First-principles data

KNa2O4P in I-42m, #121 by AM05 => calculated bandgap 4.55 eV
Ag5Sr in F-43m, #216 by r²SCAN => formation energy per atom -0.14 eV per atom
ordered Ba0.5Ca0.5Au in P4/mmm, #123 by MS-B86bl => V/N 28.1 Å³ per atom
GeS2Sr in R-3m, #166 by vdW-DF2 => formation energy per atom -1.38 eV per atom